{"formula": "AlN(0001), with NH2 on three in four of the top Al atoms and NH3 on the rest, carrying the product of Mo(MeCp)(CO)2(NO) → Mo(MeCp)(CO)(NO)* + CO", "case": "reaction Mo(MeCp)(CO)(NO)* + H2 → Mo(MeCp)(CO)(NO)(H2) (which leaves the surface), cell footprint 1.00 nm²", "xc": "r2SCAN+rVV10", "remark": "the polar slab has an unscreened field", "Mo-H distance at the transition state (a bond that the reaction forms) [Å]": 2.19, "Mo-N distance at the transition state (a bond that the reaction breaks) [Å]": 3.08, "lower bound on the transition state's imaginary frequency [cm-1]": 138, "zero-point correction to the transition-state energy (relative to the separated reactants) [eV]": 0.10}
{"formula": "β-Si3N4(0001) with 6.0 OH and 6.0 NH per nm², carrying the product of Mo(cht)(CO)3 → Mo(cht)(CO)2* + CO", "case": "reaction Mo(cht)(CO)2* + H2 → Mo(cht)(CO)2(H2) (which leaves the surface), cell footprint 1.50 nm²", "xc": "r2SCAN+rVV10", "remark": "the precursor's own reaction is doubtful; the slab has a lower form", "Mo-H distance at the transition state (a bond that the reaction forms) [Å]": 2.33, "Mo-O distance at the transition state (a bond that the reaction breaks) [Å]": 2.71, "lower bound on the transition state's imaginary frequency [cm-1]": 110, "zero-point correction to the transition-state energy (relative to the separated reactants) [eV]": 0.09}
{"formula": "amorphous SiO2 with 4.1 OH per nm², carrying the product of O-H* + Mo(MeCp)(CO)2(NO) → O-Mo(CO)2(NO)* + MeCpH", "case": "reaction Mo(CO)2(NO)* + H2 → Mo(CO)(NO)(H2)* + CO, cell footprint 1.45 nm²", "xc": "r2SCAN+rVV10", "remark": "one patch of a glass that a learned potential made; the saddle may be that of another motion; the slab has a lower form", "Mo-H distance at the transition state (a bond that the reaction forms) [Å]": 1.73, "Mo-C distance at the transition state (a bond that the reaction breaks) [Å]": 3.67, "lower bound on the transition state's imaginary frequency [cm-1]": 37, "zero-point correction to the transition-state energy (relative to the separated reactants) [eV]": 0.08}